Compound; Space group; System; Theory; Site-averaged δ_iso(²⁹Si) [ppm]
KLiSi10O21; P2/c; element: Si; an NMR calculation (GIPAW in r2SCAN-L, calibrated on measured shifts); -110